* Ti3W3Ge2Si (space group P-62m): HISS elastic Debye temperature 414.0 K
* Ga₃Ca (space group Pm3̄m): DFT-PBEsol elastic Debye temperature 325.3 K
* AlMgY₂ (space group P4/mmm): HSE12s elastic Debye temperature 351.7 K
* AgLiCl₂ (space group I4̄2d): DFT-PBEsol elastic Debye temperature 138.6 K
* AgRbH₂I₄ (space group I222): DFT-PBEsol elastic Debye temperature 111.5 K
* ZnAgPdSc (space group F4̄3m): DFT-PBEsol elastic Debye temperature 245.9 K
* Ta3NbN4 (space group Pmm2): DFT-PBEsol elastic Debye temperature 645.0 K
* Ga₃AgP₂Se₂ (space group P4̄m2): DFT-PBEsol elastic Debye temperature 290.9 K
* AlZr₂Mg (space group P4/mmm): BEEF-vdW elastic Debye temperature 359.6 K
* InMo₃ (space group P4/mmm): HSE12s elastic Debye temperature 393.6 K
* InTi (space group Pmma): DFT-r2SCAN elastic Debye temperature 328.9 K
* Ga₄PAsSb₂ (space group Pmm2): SevenNet-l3i5 (machine-learned potential) elastic Debye temperature 254.2 K
* ZrSrAs₂O₈ (space group C2/m): DFT-HSE06 elastic Debye temperature 393.3 K
* Zn₃Mg₂S₂Te₃ (space group R3m): DFT-PBEsol elastic Debye temperature 236.6 K
* InSc₄N₅ (space group I4/m): DFT-PBEsol elastic Debye temperature 756.7 K
* MgZrSi (space group P6̄m2): DFT-HSE06 elastic Debye temperature 435.5 K
* CaSr₂Se₃ (space group P3̄m1): DFT-PBEsol elastic Debye temperature 284.6 K
* GdSbO₄ (space group P2/c): DFT-PBEsol elastic Debye temperature 438.6 K
* Mg₂Na₂AsSb (space group P4mm): N12 elastic Debye temperature 282.9 K
* BaSeI (space group Immm): DFT-PBEsol elastic Debye temperature 118.6 K
* Ta2Al3In (space group Fmmm): DFT-HSE06 elastic Debye temperature 302.9 K
* CsBrCl₂ (space group R3̄m): DFT-r2SCAN elastic Debye temperature 142.0 K
* Li₄NaNBr₂ (space group R3̄m): DFT-PBEsol elastic Debye temperature 351.9 K
* GaAgY₂ (space group P4/mmm): DFT-PBEsol elastic Debye temperature 268.0 K
* GaIn₂As₂P (space group Cm): PET-OMAD-S (machine-learned potential) elastic Debye temperature 268.7 K
* Sb₃O₄I (space group P4/mmm): DFT-PBEsol elastic Debye temperature 314.3 K
* InCuTi (space group P6₃/mmc): DFT-PBEsol elastic Debye temperature 364.1 K
* GaAl₃As₃Bi (space group Pmm2): DFT-PBEsol elastic Debye temperature 300.0 K
* Ge₃Si₂C (space group P3m1): DFT-HSE06 elastic Debye temperature 490.2 K
* K₄H₃Br (space group Pmmm): DFT (LDA) elastic Debye temperature 263.8 K
* In2AlNAs2 (space group Cm): PET-OMAD-S (machine-learned potential) elastic Debye temperature 304.0 K
* SrCoS2O8 (space group C2/m): DFT-PBEsol elastic Debye temperature 377.8 K